hybrid DFT (HSE06) predicts that La on Al's site next to Y on Al's site in alpha-Al2O3 in R-3c (charge +1, spin 1/2, about C1 symmetry, nucleus: O with 4 Al at 1.86 to 1.98 Å, 2.61 Å from the atom with the most spin) has an oxygen-17 hyperfine interaction tensor eigenvalue closest to zero of 1.11 MHz, an intermediate-magnitude principal value of the ¹⁷O hyperfine tensor of 1.15 MHz, a largest-magnitude principal value of the ¹⁷O hyperfine tensor of -9.74 MHz and a core correction A1c to the ¹⁷O Fermi-contact hyperfine coupling of 2.80 MHz.
hybrid DFT (HSE06) predicts that Ga on Hf's site next to a vacancy of O in HfZrO4 in Pc (polar orthorhombic phase, Hf and Zr in alternate (001) planes, charge +2, spin 1/2, on the O site with 2 Hf and 1 Zr at a mean 2.11 Å, about C1 symmetry, nucleus: O with 2 Zr at 2.13 to 2.45 Å and 2 Hf at 2.18 to 2.25 Å, 2.79 Å from the atom with the most spin) has an oxygen-17 hyperfine interaction tensor eigenvalue closest to zero of -0.74 MHz, an intermediate-magnitude principal value of the ¹⁷O hyperfine tensor of -0.81 MHz, a largest-magnitude principal value of the ¹⁷O hyperfine tensor of -17.1 MHz and a core correction A1c to the ¹⁷O Fermi-contact hyperfine coupling of 4.40 MHz.
hybrid DFT (HSE06) predicts that a gallium–titanium defect pair (GaMg–TiMg) in magnesium monoxide (charge -1, spin 1, about C2v symmetry, nucleus: O with 5 Mg at 1.97 to 2.15 Å, 3.63 Å from the atom with the most spin, mean of 2 alike) has an oxygen-17 hyperfine interaction tensor eigenvalue closest to zero of -0.80 MHz, an intermediate-magnitude principal value of the ¹⁷O hyperfine tensor of 0.94 MHz, a largest-magnitude principal value of the ¹⁷O hyperfine tensor of 1.62 MHz and a core correction A1c to the ¹⁷O Fermi-contact hyperfine coupling of 0.15 MHz.
hybrid DFT (HSE06) predicts that Mg on Ga's site next to S on O's site in β-Ga2O3 in C2/m (charge 0, spin 1/2, on the O site with 3 Ga at a mean 1.91 Å and the Ga site with 6 O at a mean 2.00 Å, about C1 symmetry, nucleus: O with 3 Ga at 1.86 to 2.03 Å and 1 Mg at 2.14 Å, 2.98 Å from the atom with the most spin) (remark: this charge is never the stable one) has an oxygen-17 hyperfine interaction tensor eigenvalue closest to zero of -5.22 MHz, an intermediate-magnitude principal value of the ¹⁷O hyperfine tensor of -5.43 MHz, a largest-magnitude principal value of the ¹⁷O hyperfine tensor of -15.0 MHz and a core correction A1c to the ¹⁷O Fermi-contact hyperfine coupling of 2.40 MHz.
hybrid DFT (HSE06) gives an aluminum–fluorine defect pair (AlTi–FO) in rutile (titanium(IV) oxide) (charge -1, spin 1/2, about C1 symmetry, nucleus: O with 3 Ti at 1.88 to 2.04 Å, 2.04 Å from the atom with the most spin, mean of 2 alike) an oxygen-17 hyperfine interaction tensor eigenvalue closest to zero of 0.57 MHz, an intermediate-magnitude principal value of the ¹⁷O hyperfine tensor of 7.01 MHz, a largest-magnitude principal value of the ¹⁷O hyperfine tensor of 8.03 MHz and a core correction A1c to the ¹⁷O Fermi-contact hyperfine coupling of -0.87 MHz.
hybrid DFT (HSE06) gives a lanthanum–lithium defect pair (La_Hf–Li_i) in monoclinic hafnium(IV) oxide (charge +2, spin 1, about C1 symmetry, nucleus: O with 1 Li at 2.03 Å, 2 Hf at 2.08 to 2.30 Å, 1 O at 2.22 Å and 1 La at 2.38 Å, with the most spin) an oxygen-17 hyperfine interaction tensor eigenvalue closest to zero of 8.07 MHz, an intermediate-magnitude principal value of the ¹⁷O hyperfine tensor of 8.19 MHz, a largest-magnitude principal value of the ¹⁷O hyperfine tensor of -119 MHz and a core correction A1c to the ¹⁷O Fermi-contact hyperfine coupling of 36.2 MHz.
hybrid DFT (HSE06) predicts that iridium substituting for germanium (IrGe) in tetragonal germanium(IV) oxide (charge 0, spin 1/2, about D2h symmetry, nucleus: O with 3 Ge at 1.86 to 1.92 Å, 3.47 Å from the atom with the most spin, mean of 4 alike) has an oxygen-17 hyperfine interaction tensor eigenvalue closest to zero of 0.62 MHz, an intermediate-magnitude principal value of the ¹⁷O hyperfine tensor of 0.71 MHz, a largest-magnitude principal value of the ¹⁷O hyperfine tensor of 1.41 MHz and a core correction A1c to the ¹⁷O Fermi-contact hyperfine coupling of 0.12 MHz.
hybrid DFT (HSE06) predicts that copper substituting for yttrium (CuY) in bixbyite yttrium sesquioxide (charge +2, spin 1, on the Y site with 6 O at a mean 2.28 Å, about C1 symmetry, nucleus: O with 1 Cu at 1.88 Å and 3 Y at 2.29 to 2.40 Å, 3.05 Å from the atom with the most spin) (remark: a lower, rearranged state exists) has an oxygen-17 hyperfine interaction tensor eigenvalue closest to zero of 0.90 MHz, an intermediate-magnitude principal value of the ¹⁷O hyperfine tensor of 1.07 MHz, a largest-magnitude principal value of the ¹⁷O hyperfine tensor of -5.37 MHz and a core correction A1c to the ¹⁷O Fermi-contact hyperfine coupling of 1.63 MHz.